DFT results

Within BLYP+SOC, PbFr₂Cl₄ (I4/mmm) is found to have a formation energy from the elements of -1.65 eV per atom.

Ga3As2Sb (Pmn21) was studied in revTPSS (remark: doubtful: it includes the strain energy of another functional's geometry), where its formation energy from the elements equals -0.22 eV per atom.

Within HSE06, Heusler Co₂MnSi (Fm3̄m) (-1% isotropic strain within the (001) plane) (remark: without LO-TO splitting) is found to have a highest Γ-point phonon frequency of 324 cm⁻¹.

TiSiC₂ (P4̄m2) (uniaxial strain ε = +2% along [001]) was studied in HSE06, where its calculated smallest valence-to-conduction band gap at the same k-point equals 0.929 eV.